Simulation summary

PBEsol gives a neutral S antisite on the Se site (S_Se) in a sheet of NbWS3Se (36-site supercell, all Δμ = 0 relative to the elemental phases) a ΔEf of -0.44 eV.

PBEsol predicts that the (100) surface of Au4InSi (space group P-1, triclinic) (thickness t = 8.9 Å) has a calculated energy band gap of 0.00 eV.

PBEsol predicts that As substituting for Ge (next to 2 Ge and 6 Sc) in ScGe2 (space group Cmcm) (1 in 36) (remark: doubtful) has a density of states N(E) averaged over approximately EF ± 0.4 eV of 0.382 states/eV per atom.

r²SCAN+rVV10 gives the (100) surface of RbLiCl2 (space group P4/nmm) (4.7 Å film) an electron affinity of 1.11 eV.

PBEsol gives the (100) surface of BaAgCuSb2 (space group P4/nmm) (4.7 Å film) a WF of 3.68 eV.

PBEsol gives a (100) film of MoFePtNi (thickness ≈ 7 Å, Cr substituted for the outermost Fe) a density of states N(E) averaged over approximately EF ± 0.2 eV of 1.053 states/eV per atom, a spin polarization around the Fermi energy of -0.27 % and a largest single-site spin moment (m_max) of 3.078 μ_B.

PBEsol gives VMoSiGe3 (space group Cm, monoclinic) a formation energy of -0.30 eV/atom.

v2-sregTM gives a P substitutional on Te (P_Te) in Y4C2Te (space group P21/m, monoclinic) (substitution level 1/4) a density of states N(E) averaged over approximately EF ± 0.4 eV of 0.498 states/eV per atom.

HSE06 predicts that the (110) surface of InSn3Se4 (space group P4/mmm) (14.8 Å film) has a calculated energy band gap of 0.00 eV.

r²SCAN gives a Br substitutional on Se (Br_Se) in a sheet of NiSe2 (3.12% Br substitution) an ionization energy of 5.25 eV.

r²SCAN predicts that Y substituting for Ba (site 3 of 4) in Ba7In3O2 (space group P2/m) (1 in 14) has a density of states N(E) averaged over approximately EF ± 0.4 eV of 0.460 states/eV per atom.

PBEsol predicts that the (100) surface of BaAu2GaSi (space group P4/nmm, tetragonal) (thickness t = 9.1 Å) (remark: doubtful) has a density of states N(E) averaged over approximately EF ± 0.2 eV of 0.509 states/eV per atom.

PBEsol predicts that Cd2SnS2Se (space group P3m1, trigonal) has a volume of 21.8 Å^3/atom.

optPBE-vdW predicts that the (001) surface of Pt2NiCu3 (space group I41/amd, tetragonal) (thickness t = 5.5 Å) (remark: doubtful: it includes the strain energy of another functional's geometry) has a surface formation energy of 1.71 J/m2.

SCAN+rVV10 predicts that the (11-20) surface of MgAs2O6 (space group P-31m, trigonal) (thickness t = 4.8 Å) has an ionization energy of 8.05 eV.

HSE06 predicts that ordered In0.25Al0.75P0.75As0.25 (space group Amm2, orthorhombic) has a calculated maximum gap around the Fermi energy of 1.565 eV and a calculated occupied-unoccupied gap of 1.565 eV.